Simulation summary

Within r2SCAN-L, ordered InTe<sub>0.5</sub>S<sub>0.5</sub> (Ima2) (remark: doubtful: the cell and its end members may not have kept one structure) is found to have a mixing energy relative to InTe and InS in the I4/mcm structure of 24.71 meV/atom.

Te substituting for At (site 2 of 3) in K4NaAt5 (R-3m) (1 in 15) was studied in rVV10, where its total spin moment per cell equals 1 Bohr magnetons and its largest atomic spin magnetic moment equals 0.382 Bohr magnetons.

Within HSEsol, a slab model of the (110) surface of TiCo<sub>2</sub>Si (about 8 Å thick, with Ni for the outermost Co) is found to have a theoretical electronic band gap of 0.00 eV.

A Sc substitutional on Ca (Sc<sub>Ca</sub>) in CaIn<sub>3</sub> (P6<sub>3</sub>/mmc) (1 in 6) was studied in GGA-PBEsol, where its DOS within ~0.4 eV of E<sub>F</sub> equals 0.489 states/eV per atom.